Calculated properties

N bound to the O vacancy in ruthenium(IV) oxide (P4₂/mnm, tetragonal) (N coordinated by 3 Ru) was studied in PBEsol on rescaled r2SCAN geometries (remark: not checked against measurements; run without spin, though r2SCAN would give the crystal moments), where its E_b of interstitial N to the vacancy (no ZPE, E_b > 0 for attraction) equals 5.30 eV and its E_b(N–vacancy) for interstitial N (positive = bound, incl. r²SCAN ZPE) equals 5.31 eV.
The F_O–Zr_Y complex in C-type yttria (global-minimum configuration found for each charge state) was studied in HSE06 (remark: the supercell may bias an open shell's anisotropy; not checked against measurements), where its thermodynamic transition level ε(+1/0) relative to the valence band maximum at a hydrostatic volumetric strain of -1.5% equals 4.783 eV, its thermodynamic transition level ε(+1/0) relative to the valence band maximum at a hydrostatic volumetric strain of +1.5% equals 4.701 eV, its thermodynamic transition level +1/0 above the valence band edge for -2% biaxial strain on (001), in the most stable defect orientation equals 4.758 eV, its thermodynamic transition level +1/0 above the valence band edge for +2% biaxial strain on (001), in the most stable defect orientation equals 4.626 eV, its thermodynamic transition level (+1/0) relative to the valence band maximum, uniaxial stress along [110] giving -1% strain, energetically preferred orientation equals 4.740 eV and its thermodynamic transition level (+1/0) relative to the valence band maximum, uniaxial stress along [110] giving +1% strain, energetically preferred orientation equals 4.719 eV.
Within r2SCAN, C_Zn in ordered Mg₀.₅Zn₀.₅O (Pmc2₁, orthorhombic) (atomically ordered alloy) is found to have a closest carbon–oxygen distance, charge state 0 of 1.30 Å and a C dopant offset from the lattice site at q = 0 of 1.34 Å.
A Si atom (bonded to 1 H at 1.47 Å, 1 O at 1.78 Å and 2 C at 1.85 Å; 0.7 Å from the defect's centre; 0.1 Å into the 4H-SiC from the interface) at a Si dangling bond (backed by three C) with added H (charge +1; spin moment 1 μB; 0.5 Å into the amorphous SiO2 from the interface) in a stack of SiO2 on 4H-SiC(1-100) was studied in HSE06 ΔSCF (remark: atoms' shifts narrowly missed their lab check; one small model of the interface; the mean of any spin-split line; the defect has rebonded away from its first site; the frozen core made Si's shifts 12% too large in test molecules), where its Si 2p core-level shift relative to the same atom in the defect-free structure equals 1.99 eV.
Within r2SCAN+rVV10//rev-vdW-DF2, HfH(NH₂)(ads) → Hf(NH₂)(ads) + H(ads) on HfN(100) with mixed Hf/N termination (remark: this method puts whole depositions too far uphill) is found to have a ΔE_r (each adsorbed species calculated separately) of 0.86 eV.
Within PBEsol on HSE06 geometries, La on Hf's site next to Ta on Hf's site in monoclinic HfO2 (P21/c) (charge -1, spin 1/2, about C1 symmetry, nucleus: Ta with 7 O at 1.98 to 2.25 Å, part of the defect and with the most spin) is found to have an atomic spin population (Voronoi partitioning) of 0.540 electrons.
Within RPBE//rev-vdW-DF2, the reaction CH3C(O)2CHC(CH3)O* + O* → CH3C(O)2CHC(CH2)O* + OH* on Rh(100) (remark: not checked against measurements) is found to have a ΔE_r (each adsorbed species calculated separately) of -0.55 eV.
Within LAK, La on Ti's site in a stack of amorphous HfO2 between TiN(001) electrodes (0.7 Å from the electrode's outer plane at interface 1, at a site bonded to 5 N + 1 O, 8.6×10¹³ per cm²) (remark: one site in one model; not checked against measurements) is found to have an E^f(E_F = E_F,electrode) with μ_La from dhcp La and μ_Ti from hcp Ti of 2.27 eV.
An ordered monolayer of the alcohol C10H5F17O (R-OH → RO* + ½ H2, R = 1H,1H,2H,2H-perfluorodecyl) on bare RuAl(110) (2.66 molecules per nm², 1 per cell) was studied in optB88-vdW on rev-vdW-DF2 geometries (remark: not checked against measurements; r2SCAN+rVV10's magnetism here may be an artefact), where its ΔE_rxn per molecule (vs uncoated surface + gas, negative if favourable) equals -2.18 eV.
rhenium (P6₃/mmc, hexagonal) (stretched along [0001], otherwise unconstrained) was studied in r2SCAN (remark: in r2SCAN the structure is unstable, or nearly so, even before it's strained), where its true stress at 1% tensile strain equals 5.89 GPa, its true stress at 2.5% tensile strain equals 14.5 GPa, its true stress at 5% tensile strain equals 27.2 GPa, its true stress at 7.5% tensile strain equals 37.5 GPa, its true stress at 10% tensile strain equals 45.4 GPa and its true stress at 12.5% tensile strain equals 49.9 GPa.
Within r2SCAN on HSE06 geometries, Hg_Sn in rutile stannic oxide (P4₂/mnm, tetragonal) (charge +1, spin 1/2, about C2h symmetry, nucleus: Sn with 6 O at 2.05 to 2.11 Å, 3.65 Å from the atom with the most spin, mean of 4 alike) (remark: the isotropic part lacks core polarization) is found to have an isotropic ¹¹⁹Sn hyperfine coupling constant A_iso of 13.4 MHz and an A_dip(¹¹⁹Sn) (A∥ = A_iso + 2A_dip) of -0.74 MHz.
Rh_Ga in IGZO (P2/m, monoclinic) (Ga and Zn ordered in rows, charge 0, spin 1, about Cs symmetry, nucleus: Ga with 5 O at 1.87 to 2.19 Å, 3.35 Å from the atom with the most spin, mean of 2 alike) was studied in r2SCAN on HSE06 geometries, where its ⁶⁹Ga nuclear quadrupole coupling eQV_zz/h equals 11.0 MHz and its atomic spin population (Voronoi partitioning) equals 0.008 electrons.
gaseous SnH2 (name: tin dihydride) was studied in binary-encounter-Bethe (BEB) theory on G0W0 levels//ωB97X-D3(BJ) (remark: not checked against measurements), where its total electron ionization cross section at 10 eV equals 0.324 Å², its total electron ionization cross section at 12 eV equals 1.09 Å², its total electron ionization cross section at 15 eV equals 2.27 Å², its total electron ionization cross section at 20 eV equals 3.86 Å², its total electron ionization cross section at 30 eV equals 5.43 Å² and its total electron ionization cross section at 50 eV equals 5.97 Å².
The reaction N-AlCl2* + NH3 + NH3 → N-AlCl(NH2)* + NH3·HCl (co-reactant's ligand exchange; following N-H* + AlCl3 → N-AlCl2* + HCl; the grafted Al is bonded to one N and two NH2 of the surface) on (0001) surface of β-Si₃N₄ covered by 6.0 NH₂ and 6.0 NH per nm² (1.50 nm² supercell) was studied in ωB97M-V//r2SCAN+rVV10 (remark: not checked against measurements), where its co-adsorption energy of the two molecules in the initial state, with negative values meaning binding equals -0.71 eV.
One impact of a neutral 25 eV H atom on (100)-oriented Si slab with a 2×1 reconstruction and every dimer atom singly terminated by F (normal incidence, aimed 0.1 Å from the highest Si atom, on a line passing 0.59 Å from an F 1.5 Å above the top and 0.10 Å from an Si at the top, slab at 0 K, at the moment of greatest force on the projectile) was studied in r2SCAN (remark: not checked against measurements; the pseudopotentials make the closest collision's repulsion too low; one trajectory, not a mean), where its potential energy V (zero for the slab at rest with the projectile far away) equals 18.78 eV.
Within LAK on r2SCAN geometries, an O atom (bonded to 3 Ga; 3.36 Å from the defect) at interstitial H (charge -1; as a hydroxyl; nearest metals Ga at 2.3 Å, Ga at 2.6 Å, Ga at 2.7 Å, Zn at 3.0 Å and Ga at 3.2 Å) in amorphous oxide of Ga and Zn in the atomic ratio 5:1 (remark: such values missed their lab check; a learned potential made the glass; metals trap two of the electrons; includes a lasting rearrangement of the glass; the sign means little, as η is near 1) is found to have an electric quadrupole coupling constant C_Q of the O-17 nucleus of -3.98 MHz.
gallium-doped cubic ZnS (space group F-43m), 1.56% Zn-site substitution, 4.0×10²⁰ cm⁻³ (non-SOC calculation, ordered array of neutral impurities, host at its undoped r2SCAN lattice constants) was studied in LAK on r2SCAN geometries (remark: not checked against measurements), where its mean energy of the minority-spin Ga s level in the conduction band (above the valence band edge) equals 3.50 eV, its bottom of the minority-spin Ga s level in the conduction band (above the valence band edge) equals 3.40 eV, its top of the minority-spin Ga s level in the conduction band (above the valence band edge) equals 3.56 eV, its filling of the minority-spin Ga s level in the conduction band equals 0.0 % and its share on Ga of the minority-spin Ga s level in the conduction band equals 37 %.
The band of the twist of CH2 bonded to C and N (the lower in wavenumber of 2 such; one mode per cell) at the reacting site after the step O-H* + SiMe3(NEt2) → O-SiMe2(NEt2)* + CH4 on amorphous SiO₂ with a surface OH density of 4.1 nm⁻² (1.5 nm² surface cell) was studied in rev-vdW-DF2 (remark: such values missed their lab check in r2SCAN+rVV10; one small patch, and a learned potential made the glass; the product may have lower forms), where its harmonic vibrational frequency equals 1290 cm-1.
Within rev-vdW-DF2, the band of the bend of OH bonded to three La (the 4th highest in wavenumber of 4 such; one mode per cell) at the reacting site after the step O-H* + O-HfCl3* → (O)2HfCl2* + HCl (earlier: HfCl4 binds at O-H and loses Cl as HCl) on (0001)-oriented hexagonal La₂O₃ with a hydroxylated surface (OH coverage: 10.0 nm⁻²) (1.2 nm² surface cell) (remark: not checked against measurements; one of several forms of this termination; the product may have lower forms; less sure, as it couples to atoms that were held) is found to have a surface-normal component of the infrared intensity per cell of 0.5 km/mol.
a single Cr adatom at a B step (with a triangular microfacet) of Au(111) was studied in transition-state theory on r2SCAN+rVV10 (remark: this method missed its lab check on barriers; the prefactor is assumed, and may be tenfold off), where its exchange rate per path for step descent at 25 °C equals 2.1e+10 s⁻¹ and its exchange rate per path for step descent at 100 °C equals 5.2e+10 s⁻¹.
Within PW6B95-D3(BJ)//ωB97X-D3(BJ), the pre-reaction complex of the gas-phase oxidative addition CoCl₂ + N₂H₄ → Co(NH₂)₂Cl₂ (quartet PES) (remark: not checked against measurements) is found to have a H − H(separated reactants) at 298 K of -118.7 kJ/mol.
Within PBEsol on r2SCAN geometries, Li on Ru's site in RuTi (Pm-3m) (rich limits set by the pure elements or spontaneous vacancies, ignoring other compounds) (remark: not checked against measurements) is found to have a heat of solution of bulk lithium at the Ru-rich limit of 1.87 eV and a heat of solution of bulk lithium at the Ti-rich limit of 0.36 eV.
Feᵢ in wurtzite indium(III) nitride (P6₃mc, hexagonal) (q = +2, S = 4/2, n_def = 1×10²⁰ cm⁻³, without phonon–carrier scattering, orientational average) was studied in r2SCAN + T-matrix and Boltzmann transport (remark: this method missed its lab check on dopants that give free carriers; the defect's scattering is probably a little low; leaves out scattering by the defect's spin or reorientation), where its κ_lat(200 K) equals 75.3 W/(m·K), its κ_lat(400 K) equals 40.6 W/(m·K) and its κ_lat(600 K) equals 28.7 W/(m·K).
Within harmonic transition-state theory on r2SCAN+rVV10//rev-vdW-DF2, the reaction Al(iPr-amd)Cl* → Al(iPr-amd)* + Cl* on Al-terminated Ni2Al3(10-11) (iPr-amd: N,N'-diisopropylacetamidinate) (remark: the same calculation in rev-vdW-DF2 missed its lab check on barriers) is found to have a log10 of the rate constant of the forward reaction in s⁻¹ at 200 °C of 2.0, a log10 of the rate constant of the forward reaction in s⁻¹ at 300 °C of 4.1, a log10 of the rate constant of the forward reaction in s⁻¹ at 400 °C of 5.6 and a log10 k_b (s⁻¹ per site, unit coverages) at 300 °C of 6.5.